Mo2S3Se (P21/m)
functional: GFN1-xTB (tight binding)
remark: doubtful: it relaxed to a cell whose proportions differ from the given one's by over 8%
conduction-band effective mass: 0.85 m_e

CHfNNb (R3m, No. 160)
functional: revPBE
remark: doubtful: it includes the strain energy of another functional's geometry
enthalpy of formation: -1.16 eV/atom

ordered Ge0.9Si0.1 (R3m, No. 160), (10-10) plane strained biaxially by +1.5%
functional: GFN1-xTB (tight binding)
energy relative to the unstrained structure: 4.204 meV per atom
⟨σ∥⟩ (tension positive): 1.829 GPa

NiPdSi2 (P2_1/m, No. 11), (001) plane strained biaxially by +4.5%
functional: DFT-PBE
longest Pd–neighbour distance in the first coordination sphere: 2.934 Å
relative change in the (001) interplanar spacing: -4.983 %

Al5AuW2 (P4/mmm, No. 123), under 5 GPa pressure
functional: SCAN
theoretical band gap Eg: 0.00 eV

Mo2NbReS8, nanosheet, in-plane strain: +3%, biaxial
functional: DFT-PBE
ionisation energy: 5.39 eV

Li2SnF6 (P-31m), +1% uniaxial strain along [11-20]
functional: DFT-PBE
conduction-band effective mass: 0.81 m_e

CdSe6Sn5 (Cmm2, No. 35)
functional: rev-vdW-DF2
DOS near EF (about ±0.4 eV): 0.191 states/eV per atom